Calculated properties

1. GaAl₂P₂As (P3m1): GGA-PBEsol lowest optical phonon at the zone centre (negative if imaginary) 66.49 cm⁻¹, mean lattice thermal conductivity at 300 K 38.95 W/(m K), lattice thermal conductivity across the c axis at 300 K 43.67 W/(m K), lattice thermal conductivity along the c axis at 300 K 29.52 W/(m K), mean lattice thermal conductivity at 300 K with a single isotope of each element 39.50 W/(m K)
2. TiMoGe₄ (P4/mmm): GGA-PBEsol volume 15.2 Å³/atom
3. β-Sn, +1.6% (001) biaxial strain: r²SCAN lowest optical phonon at the zone centre (negative if imaginary) 44.85 cm⁻¹
4. Cs₂KLa₃S₆ (C2/m): B3LYP theoretical band gap 3.90 eV